| Compound | Symmetry | Method | Result |
|---|---|---|---|
| IrPdAs | P4/nmm, tetragonal | r²SCAN | permittivity at 633 nm (ε1) 3.3; permittivity at 633 nm (ε2) 33 |
| Na2NbI6 | R-3, rhombohedral | r²SCAN+rVV10 | field gradient Vzz (Na) 0.069 ×10²¹ V/m²; field gradient's asymmetry (Na) 0.31; quadrupole coupling size (Na) 0.174 MHz; highest NQR line (Na) 0.088 MHz; field gradient Vzz (Nb) 12.0 ×10²¹ V/m²; field gradient's asymmetry (Nb) 0.15 |
| LiCuPtO4 | Imma | r²SCAN shifted to the HSE06 gap | refractive index at 589 nm (along a) 3.03; refractive index at 589 nm (along b) 2.75; refractive index at 589 nm (along c) 2.90 |
| La3AlGe3 | Imm2, orthorhombic | r²SCAN | net moment 0.14 μB per atom |